Simulation summary

SnSSe (P3m1), -1.2% uniaxial strain along [1-100] / PBE+D3(BJ) / lattice constant a 3.723 Å / lattice constant c 17.80 Å / density 5.318 g/cm³ / mean distance to the nearest neighbour 2.636 Å / shortest distance from S to its first shell of neighbours 2.588 Å / longest distance from S to its first shell of neighbours 2.612 Å
cesium rubidium cobalt fluoride (CsRbCo₂F₈) (P4/nmm, tetragonal) / PBE+U / lattice constant a 7.880 Å / lattice constant c 6.355 Å